First-principles data

Crystal, System, Theory, Remark, Bond cleavage energy at 0 K [eV]
gas-phase dissociation WF6(PMe3) → WF5(PMe3) + F, -, PBE0-D3(BJ)//ωB97X-D3(BJ), not checked against measurements, 3.91
the gas-phase dissociation N2H4 → N2H3 + H, parent molecule: hydrazine, ωB97M-V//ωB97X-D3(BJ), not checked against measurements, 3.42
gas-phase dissociation tBuCl → CH3CClCH3 + CH3, parent molecule: tert-butyl chloride, CCSD(T)//ωB97X-D3(BJ), not checked against measurements, 3.72
gas-phase dissociation AlMe2(OtBu) → AlMe2 + OtBu, -, B2GP-PLYP-D3(BJ)//ωB97X-D3(BJ), not checked against measurements, 5.13
the gas-phase dissociation SbCl2 → SbCl + Cl, -, CCSD(T)//ωB97X-D3(BJ), not checked against measurements, 3.14
gas-phase dissociation FeCpCl(CO) → FeCp(CO) + Cl, -, ωB97M-V//ωB97X-D3(BJ), not checked against measurements; a ground state's spin is unsure, 3.45
gas-phase dissociation Ir(C5Me5)(CO)2 → Ir(CO)2 + C5Me5, -, PBE0-D3(BJ)//ωB97X-D3(BJ), not checked against measurements, 4.14
gas-phase dissociation Si(NMe2)4 → Si(NMe2)3 + NMe2, -, PBE0-D3(BJ)//ωB97X-D3(BJ), not checked against measurements, 3.98